Computed values

## 3C-SiC [F-43m], Cr on Si's site, 3C polytype, charge 0, spin 1, about Td symmetry, nucleus: Si with 4 C at 1.88 to 1.89 Å, 3.09 Å from the atom with the most spin, mean of 12 alike
r²SCAN on HSE06 geometries results
remark: the isotropic part lacks core polarization
isotropic ²⁹Si hyperfine coupling a: -16.4 MHz
axial ²⁹Si hyperfine coupling b (A∥ = a + 2b): -1.10 MHz

## diamond cubic Si [Fd-3m], C on Si's site next to In on Si's site, charge 0, spin 1/2, about Cs symmetry, nucleus: Si with 3 Si at 2.32 to 2.34 Å and 1 In at 2.61 Å, with the most spin, mean of 2 alike
PBEsol on HSE06 geometries results
remark: the cell is far too small for this state; the isotropic part lacks core polarization
isotropic ²⁹Si hyperfine coupling a: -9.61 MHz
axial ²⁹Si hyperfine coupling b (A∥ = a + 2b): -6.65 MHz